formula, space group, system, functional, remark, quadrupole coupling eQVzz/h of ⁶¹Ni [MHz]
zinc-blende SiGe, F-43m, "Ni on Si's site, an ordered alloy, charge -1, spin 1/2, about Cs symmetry, nucleus: Ni with 4 Ge at 2.29 to 2.35 Å, part of the defect and with the most spin", PBEsol on HSE06 geometries, not checked against measurements; not the lowest state that a search found; not HSE06's ground state, -26.8